compound; symmetry; system; functional; remark; result
the aqueous cleavage of the Si-Si bond of Si(SiH3)3-SiH3 (a cluster model of silicon) by OH⁻; -; 3 further explicit waters, etchant at 1 mol/L, associative path; ωB97M-V/SMD//B3LYP-D4; "this method missed its lab check; no saddle was found, so a constrained structure stands in for it"; electronic energy of the second transition state relative to the separated reactants (Si-Si breaks) -28.9 kJ/mol
TiN(001)/amorphous Ta2O5/TiN(001) with an excess of 5.2 O atoms nm⁻²; -; "O atom (bonded to 1 H at 0.97 Å, 1 Ti at 2.06 Å and 1 Ta at 2.13 Å; bonded to the added H; 2.0 Å into the amorphous Ta2O5 from the electrode's outer plane) at interstitial H (2.4 Å into the amorphous Ta2O5 from the electrode's outer plane) in a stack"; PBEsol ΔSCF on r2SCAN geometries; "atoms' shifts narrowly missed their lab check; one small model of the interface; the oxide's binding energies are probably too high"; core-level O 1s binding energy (from the Fermi level, calibrated to one measured line) 531.57 eV
gaseous SnHBr2; -; name: dibromohydridotin; binary-encounter-Bethe (BEB) theory on G0W0 levels//ωB97X-D3(BJ); not checked against measurements; "electron-impact ionization rate coefficient (Maxwellian electrons, kT = 2 eV) 5.4e-16 m³/s; electron-impact ionization rate coefficient (Maxwellian electrons, kT = 3 eV) 4.2e-15 m³/s; electron-impact ionization rate coefficient (Maxwellian electrons, kT = 5 eV) 2.5e-14 m³/s; electron-impact ionization rate coefficient (Maxwellian electrons, kT = 10 eV) 1.1e-13 m³/s"
clean (110) face of GaAs; -; "reaction AsH3(g) → AsH2* + H* (dissociative adsorption; AsH2 goes to the Ga atom and H to the P atom) at two bonded surface atoms (bare Ga and bare P), 1.35 nm² surface cell"; transition-state theory on RPBE//r2SCAN+rVV10; "r2SCAN+rVV10 missed its lab check on barriers; the saddle may be that of another motion"; "log10 of the rate of crossing the barrier in s⁻¹ (from the gas at 1 Torr, per free site, 400 °C) -5.0; log10 of the rate of crossing the barrier in s⁻¹ (from the gas at 1 Torr, per free site, 550 °C) -3.7; log10 of the rate of crossing the barrier in s⁻¹ (from the gas at 1 Torr, per free site, 700 °C) -2.8"
Al2Au; No. 225; freestanding 0.69-nm-thick (111)-oriented thin film, 6-atomic-layer slab, Al-terminated on both sides, unrelaxed spacing of 0.87 Å to the subsurface Au layer; RPBE on rescaled r2SCAN geometries; this method missed its lab check on elements' work functions; work function 4.21 eV
initially bare Ru(10-10), after adsorbing 2.2 H per nm²; -; 0.92 nm² cell; r2SCAN+rVV10; "its electronic state is in doubt; r2SCAN+rVV10's magnetism here may be an artefact"; number of broken back bonds in the cell 0
the product complex of the gas-phase ligand exchange MoCl5 + Al(C2H5)3 → Mo(C2H5)Cl4 + Al(C2H5)2Cl; -; doublet; ωB97X-D3(BJ); -; "Mo-Cl distance (bond that the reaction breaks) 2.59 Å; Mo-Cl Mayer bond order (bond that the reaction breaks) 0.56; Al-C distance (bond that the reaction breaks) 3.47 Å; Al-C Mayer bond order (bond that the reaction breaks) 0.00; Mo-C distance (bond that the reaction forms) 2.10 Å; Mo-C Mayer bond order (bond that the reaction forms) 1.09"
free-standing (011) slab of monoclinic (P21/c) ZrO2 with 8 cation layers; -; O-to-N exchange at 3:2, 1× per face per 38 Å² cell; one-shot HSE06 on r2SCAN+rVV10 orbitals and geometries; not checked against measurements; change in ionisation energy from the bare film (from the bulk band edge, mean of both faces) -0.97 eV